a-SiO2 with a surface OH coverage of 4.1 per nm², reaction [C6H5O]* + HfCl4 → Cl* + [C6H5O]HfCl3 at a full inhibitor layer of phenol (bound by phenol + OH* → C6H5O* + H2O; 4.1 per nm²), supercell area 1.45 nm², p_gas = 10 Pa / transition-state theory on ωB97M-V//r²SCAN+rVV10 (remark: not checked against measurements; one patch of a glass that a learned potential made; the slab has a lower form; with estimated vibrations) / Arrhenius activation energy Ea with the adsorbed state as initial state, T = 250 °C: 2.09 eV / log10(k/s⁻¹) from the adsorbed state at 250 °C: -8.5 / log10 of the back-reaction rate constant in s⁻¹ at 250 °C: -1.3 / lg(k_des/s⁻¹) for gaseous product desorption, T = 250 °C: 12.5 / log10 of the reactive uptake coefficient at 250 °C: -19.9
monoclinic HfO2(-111) hydroxylated to 2.3 OH/nm² at terminal sites and 2.3 OH/nm² at bridging sites, reaction Ru(tmm)(CO)3 → Ru(tmm)(CO)2* + CO (Ru(tmm)(CO)3 = tricarbonyl(trimethylenemethane)ruthenium), slab cell with a surface area of 1.31 nm² / rev-vdW-DF2//r²SCAN+rVV10 (remark: not checked against measurements) / final-state energy with products adsorbed, relative to reactants at infinite separation: 0.53 eV / E(separated products) − E(separated reactants): 0.69 eV / E_des of the gaseous product: 0.16 eV
pristine Cu(111), RuO4 adsorbed on a full inhibitor layer of octylphosphonic acid (bound by OctPO3H2 → PC8H18O3* + ½ H2; 5.4 per nm²), supercell area 1.48 nm², p_gas = 10 Pa / transition-state theory on rev-vdW-DF2//r²SCAN+rVV10 (remark: not checked against measurements; with estimated vibrations) / log10 of the equilibrium fractional coverage of the molecular (non-dissociated) precursor state at 250 °C, ignoring its reactions: -9.2
pristine Ru(10-10), reaction Ru(EtCp)2 → C14H17Ru* + H* (by C-H scission; Ru(EtCp)2 = bis(ethylcyclopentadienyl)ruthenium) at a full inhibitor layer of aniline (bound by aniline → C6H6N* + ½ H2; 3.3 per nm²), supercell area 0.92 nm², p_gas = 10 Pa / transition-state theory on rev-vdW-DF2//r²SCAN+rVV10 (remark: not checked against measurements; its electronic state is in doubt; r2SCAN+rVV10's magnetism here may be an artefact; the inhibitors move aside, over an unknown barrier; with estimated vibrations) / log10 of the back-reaction rate constant in s⁻¹ at 250 °C: 9.5 / log10 of the reactive uptake coefficient at 250 °C: -15.5
NH/TiN(111) (1 ML, adsorbed at the next-layer N sites), reaction N-H* + MoOCl4 → N-MoOCl3* + HCl, slab cell with a surface area of 0.93 nm² / r²SCAN+rVV10 (remark: this method missed its lab check on barriers; crowded by its periodic images; its electronic state is in doubt; the adsorbed molecule is an ion; the path was followed in a higher electronic state; the saddle may be that of another motion) / activation energy from the adsorbed state: 2.34 eV
pristine W(110), reaction Hf(NMe2)4 → C8H23HfN4* + H* (by C-H scission; Hf(NMe2)4 = tetrakis(dimethylamido)hafnium) at a full inhibitor layer of pinacolborane (bound by HBpin → BC6H12O2* + ½ H2; 2.7 per nm²), less one molecule per cell,, supercell area 1.48 nm², p_gas = 10 Pa / transition-state theory on optB88-vdW//r²SCAN+rVV10 (remark: not checked against measurements; assumes that the H is carried off; other bonds change too; with estimated vibrations) / base-10 logarithm of the per-site net rate in s⁻¹ at 150 °C, assuming no competing reactions: 0.6 / base-10 logarithm of the per-site net rate in s⁻¹ at 250 °C, assuming no competing reactions: -0.6 / base-10 logarithm of the per-site net rate in s⁻¹ at 350 °C, assuming no competing reactions: -1.5